Cl2F4ScV (P1) by r2SCAN+U → volume 16 Å³ per atom
Gd2Mg2W3O14 (C2) by r2SCAN+U → density 7.31 g/cm³, energy above competing phases 70 meV/atom
Tl3TaS4 (I-43m) by an optimally tuned hybrid (PBE-based, with a spin-orbit correction) → theoretical excess of the least direct gap over the band gap, by the optimally tuned hybrid 0.25 eV
BaO6Sb2 (P63/mcm) by HSE06 hybrid DFT → theoretical least direct gap 5.07 eV